DFT results

Formula & Symmetry & Theory & Theoretical VBM–CBM gap [eV] & experiment \\
\hline
Lu3Ga3Al2O12 & Ia-3d & HSE06 & 5.71 & - \\
CsAg2F5 & Cmmm & r2SCAN & 0.65 & - \\
Ba2CdS3 & Pnma & r2SCANh & 3.21 & - \\
K4Cu3O6 & C2/m & r2SCAN & 0.00 & - \\
KCaF3 & Pm-3m & HSE06 & 8.31 & KCaF3 (Pnma): band gap 10.86 eV \\
TaIr3B & Pm-3m & r2SCAN & 0.00 & - \\
La2CeAs3 & I4/mmm & r2SCAN & 0.00 & - \\
SrZn(CO3)2 & R-3 & HSE06 & 6.05 & - \\
Li7MgN3 & R-3m & HSE06 & 2.64 & - \\
CaNi2Be2 & I4/mmm & r2SCAN & 0.00 & - \\
IrPTe & Pmn21 & HSE06 & 0.98 & - \\
PBrCl8 & Cm & r2SCAN+D4 & 2.27 & - \\